Simulation summary

Within B1WC, Sr$_3$GeO in Imma is found to have a calculated band gap of 0.7 eV.
The (11-20) face of Ti$_6$GaC in R-3 (11.6 Å thick layer) was studied in r²SCAN, where its density of states within about 0.2 eV of the Fermi level equals 1.058 states/eV per atom.
A sheet of titanium(IV) sulfide in P6$_3$mc (2 monolayers) was studied in rVV10, where its cleavage energy equals 0.4 J/m².
Within HSE, a neutral antimony interstitial in AuSnSb in P3m1 (27-atom simulation cell) is found to have a density of states within about 0.4 eV of the Fermi level of 0.404 states/eV per atom.
Within B1WC, a chlorine substitutional on oxygen (site 4 of 6) in VO$_3$ in C2/m (1/24 substitution) is found to have a calculated widest gap near the Fermi level of 1.726 eV, a calculated gap between filled and empty levels of 1.091 eV and a largest spin moment on one atom of 0.818 μB.
Within MVS, LaPtGeSi in P2$_1$/m is found to have a density of states within about 0.4 eV of the Fermi level of 0.335 states/eV per atom.
La$_5$As$_4$Bi in I4/mmm was studied in PET-OMat-S (machine-learned potential), where its formation energy equals -1.4 eV per atom.
CdHgZn$_2$Se$_4$ in Pm was studied in HSE, where its electron effective mass equals 0.10 electron masses.
MnZnGa$_4$O$_8$ in F-43m was studied in MACE-MPA-0 (machine-learned potential), where its volume equals 11 Å³ per atom.
The (101) face of Rh$_2$Pt$_3$ in I4/mmm (8.1 Å thick layer) was studied in HSE03 (remark: doubtful: it includes the strain energy of another functional's geometry), where its surface energy equals 2.2 J/m².
Within HSE, the (0001) face of Pt$_2$Cu in P6$_3$/mmc (19.7 Å thick layer) is found to have a calculated band gap of 0.0 eV.
Within r2SCAN+SOC, the (100) face of KTlS in P2$_1$/m (11.1 Å thick layer) is found to have a surface energy of 0.2 J/m².